DFT results

AcAlF6 (R-3m) was studied in r2SCAN+rVV10, where its formation energy equals -4.27 eV/atom. Within rev-vdW-DF2, WSeS (tungsten sulfide selenide) (P-3m1) is found to have a volume of 19.3 Å³/atom. Within r²SCAN, CaZrO3 (calcium zirconium trioxide) (R-3) is found to have a shear modulus of 63 GPa and a Young's modulus of 163 GPa. Experiment gives CaZrO3 (Pnma) a Young's modulus of 180 GPa (ceramic). Within r²SCAN, OPSi2U5 (Cmcm) is found to have a net magnetic moment of 0.30 μB/atom.